We ran MACE-MPA-0 (machine-learned potential) on Ga2N5Sc2Y (No. 166) and found that its lowest q = 0 optical phonon frequency ν_opt (minus sign if imaginary) is 71.28 1/cm.

We ran DFT-PBEsol on As3Ga2In (No. 156) and found that its lowest q = 0 optical phonon frequency ν_opt (minus sign if imaginary) is 42.48 1/cm.

When Cd2HfO4 (No. 55) is calculated with DFT-r2SCAN, the lowest q = 0 optical phonon frequency ν_opt (minus sign if imaginary) is 63.06 1/cm.

When NbSi8TaTi2 (No. 8) is calculated with PET-MAD-S 1.6 (machine-learned potential), the lowest q = 0 optical phonon frequency ν_opt (minus sign if imaginary) is 115.6 1/cm.